1. SSe₃TaW in P3m1: RPA@r²SCAN energy of formation -0.85 eV per atom
2. Hf5TiFe4Ni2 in I4/mmm: DFT-PBEsol energy of formation -0.36 eV per atom
3. C₄Si₃Ti in P3m1: DFT (r2SCAN) energy of formation -0.28 eV per atom
4. TiZrNi2 in Amm2: SevenNet-l3i5 (machine-learned potential) energy of formation -0.43 eV per atom
5. AgBaS₂ScSe in Cmcm: r²SCAN+D3(BJ) (remark: doubtful: it includes the strain energy of another functional's geometry) energy of formation -1.76 eV per atom
6. Ti2CrMn2Fe in C2/m: r²SCAN+rVV10 (remark: doubtful: it includes the strain energy of another functional's geometry) energy of formation -0.13 eV per atom
7. Cu₄Se₄Ti in I4̄2m: DFT (r2SCAN) energy of formation -0.59 eV per atom
8. ordered Zr₀.₅Ti₁.₅AgCu in I4mm: BEEF-vdW energy of formation -0.04 eV per atom
9. Ba₂H₈PdPt in C2/m: RPA@r²SCAN energy of formation -0.49 eV per atom
10. Br₄Cl₂Li₂Re in P1̄: optB86b-vdW (remark: not the ground state; doubtful: it includes the strain energy of another functional's geometry) energy of formation -1.19 eV per atom
11. Pb₃O₄ (lead(II,IV) oxide) in Pbam: DFT (LDA) (remark: doubtful: it includes the strain energy of another functional's geometry) energy of formation -1.26 eV per atom [measured: Pb3O4 (P42/mbc): formation enthalpy -718.4 kJ/mol (298.15 K)]
12. ordered Cd₀.₇₅Mg₀.₂₅S₀.₂₅Te₀.₇₅ in R3m: DFT-PBEsol energy of formation -0.52 eV per atom
13. As₃Be₃H₃Mg₂Zn in R3: DFT (LDA) (remark: doubtful: it includes the strain energy of another functional's geometry) energy of formation -0.15 eV per atom
14. Al₂Fe₃Sn in P3̄m1: DFT (LDA) (remark: doubtful: it includes the strain energy of another functional's geometry) energy of formation -0.10 eV per atom
15. AuBCa₂ in R3m: hybrid DFT (HSE06) (remark: doubtful: it includes the strain energy of another functional's geometry) energy of formation -0.07 eV per atom
16. AlCuNiZr in P6̄m2: SevenNet-l3i5 (machine-learned potential) energy of formation -0.49 eV per atom
17. MgO₄ScW in Imma: DFT (r2SCAN) energy of formation -2.65 eV per atom
18. BaCa₂MgO₈Si₂ in P3̄: DFT (LDA) energy of formation -3.47 eV per atom
19. ordered TiSi₀.₇₅Ge₀.₂₅Te in I4̄2m: hybrid DFT (HSE06) (remark: doubtful: it includes the strain energy of another functional's geometry) energy of formation -0.66 eV per atom
20. AuLa₂Sc in P4mm: SCAN (remark: doubtful: it relaxed to a cell whose proportions differ from the given one's by over 8%) energy of formation -0.51 eV per atom
21. Li₂Se₂SnSrTe₂ in Fmm2: DFT-PBEsol energy of formation -0.98 eV per atom
22. Ir2CuAl in P4mm: BLYP energy of formation -0.24 eV per atom
23. Sc2AlIn in Fm-3m: PET-OMat-S (machine-learned potential) energy of formation -0.41 eV per atom
24. HfN₃TaZr in C2/c: PET-OMAD-S (machine-learned potential) energy of formation -1.68 eV per atom